Computed values

Calculations on NiIrPt4Al8 (P2/m, monoclinic) with hybrid DFT (HSE06) yield an E_form of -1.1 eV per atom.